Calculated properties

Crystal	Theory	Remark	Result
SiHOH* → OH* + SiH* on Mo(110)	harmonic transition-state theory on rev-vdW-DF2	this method missed its lab check on barriers	log10 of the forward rate constant in s⁻¹ at 200 °C 5.4; log10 of the forward rate constant in s⁻¹ at 300 °C 6.5; log10 of the forward rate constant in s⁻¹ at 400 °C 7.4; log10 k$_b$ (s⁻¹ per site, unit coverages) at 300 °C 4.7
reaction Ru(CH3)Cp(CO)2* + O* → Ru(CH3)Cp(CO)* + CO2* on Ru(0001)	harmonic transition-state theory on rev-vdW-DF2	this method missed its lab check on barriers; a lower path, on which other bonds change too, may exist	lg(k$_f$/s⁻¹) at 200 °C, site-normalised, unit coverages -6.1; lg(k$_f$/s⁻¹) at 300 °C, site-normalised, unit coverages -2.8; lg(k$_f$/s⁻¹) at 400 °C, site-normalised, unit coverages -0.5; log10 k$_b$ (s⁻¹ per site, unit coverages) at 300 °C 4.4